DFT results

CdS (P6₃mc), uniaxially strained by +1.5% along [0001], zero transverse strain by DFT (PBEsol) -> strain energy 1.435 meV per atom, uniaxial stress (tension positive) 1.449 GPa